orthorhombic Fe2TaNbO8 (Imm2)
functional: DFT (PBE)
remark: not the ground state; doubtful
conduction-band effective mass: 1.90 mₑ